DFT results

Compound & Symmetry & System & Theory & Remark & Result \\
\hline
AgAlO₂ (silver aluminum oxide) & #122 & (110) surface plane, 5.2 Å film & DFT-PBEsol & - & ionization potential 6.0 eV \\
ordered Sr₀.₂Ca₀.₈O & #12 & (010) surface plane, 6.8 Å film & DFT-HSE06 & - & ionization potential 4.4 eV \\
Ba₂Sr₇ & #164 & neutral barium-site vacancy, 36-atom cell, Ba-rich & MACE-MPA-0 (machine-learned potential) & - & defect formation energy 0.8 eV \\
RhPd14Ag & Amm2 & neutral Ag-on-Pd antisite (site 3 of 7), 48-atom cell & DFT-r2SCAN & - & mean outward shift of the defect site's first shell of neighbours 0.017 Å; largest shift of a host atom 0.050 Å \\
NbNiSi₂ & #129 & - & HISS & - & density of states within about 0.2 eV of the Fermi level 0.244 states/eV per atom; spin polarisation near the Fermi level -14.69 %; largest spin moment on one atom 0.571 μB \\
RbBr2Cl & P-1 & Se substituting for Br (4-fold site), 1 in 12 & PBEsol+D3(BJ) & - & net spin moment of the cell 1 μB; largest spin moment on one atom 0.302 μB \\
Ra₂CdBi₂ & #72 & - & N12 & - & theoretical gap between filled and empty levels 0.043 eV \\
Hf₂Nb₂Zn & #139 & - & DFT-PBEsol & - & lowest optical phonon at the zone centre (negative if imaginary) 78.81 cm⁻¹ \\
ordered Cd₀.₅Zn₀.₅S₀.₇₅Se₀.₂₅ & #8 & - & vdW-DF-cx & - & mean electron mass 0.13 electron masses \\
La5P4Sb & C2/m & (100) surface, 6.2 Å film & DFT-r2SCAN & - & density of states within about 0.2 eV of the Fermi level 0.403 states/eV per atom \\
Cu₂SnCl₆ & - & neutral copper-site vacancy in a sheet, 36-atom cell & r2SCAN+D3(BJ)-ATM & doubtful & work function 6.1 eV \\
Sc₃Ag₃TeSe₅ & #157 & - & PBE0 & - & theoretical band gap 2.1 eV \\
Au₂SnBi & #59 & (100) surface plane, 4.4 Å film & HISS+SOC & - & density of states within about 0.2 eV of the Fermi level 0.464 states/eV per atom \\
BaMo₃Te₃ & #176 & - & r2SCAN+D3(BJ) & - & theoretical band gap 0.0 eV \\
ordered Ba₀.₇₅Sr₀.₂₅Se₀.₂₅Te₀.₇₅ & #38 & - & DFT-HSE06 & - & volume 40 Å³ per atom \\
Nb₂VSi₂ & #127 & - & DFT-HSE06 & - & theoretical band gap 0.0 eV \\